Simulation summary

* CoNi₂Cu₂Al₅ [P4mm, No. 99]: HSE (remark: doubtful: it includes the strain energy of another functional's geometry) formation energy -0.5 eV/atom
* SrLa₂Ag₆ [P6/mmm, No. 191]: GGA-PBEsol formation energy -0.2 eV/atom
* YIrO₄ [P2₁/c, No. 14]: HSE (remark: doubtful: it includes the strain energy of another functional's geometry) formation energy -1.9 eV/atom
* Cd₂GeAs₄ [Pnma, No. 62]: DFT-LDA formation energy 0.0 eV/atom
* AgZnPO₄ (silver zinc phosphate) [I4̄, No. 82]: SCAN+rVV10 (remark: doubtful: it includes the strain energy of another functional's geometry) formation energy -1.8 eV/atom
* Ba₂CaGa₂P₄ [C2/m, No. 12]: PBEsol+D3 (remark: doubtful: it includes the strain energy of another functional's geometry) formation energy -1.0 eV/atom
* Ga7N3Sb2As2 [P1]: PET-OMAD-S (machine-learned potential) formation energy -0.1 eV/atom
* Pd₃Au₇ [C2/m, No. 12]: GGA-PBEsol formation energy -0.1 eV/atom